Calculated properties

Q: What does vdW-DF2 give for PtSnTe4 in C2/m?
A: The D(E) averaged from about 0.2 eV below to about 0.2 eV above E_F is 0.365 states/eV per atom.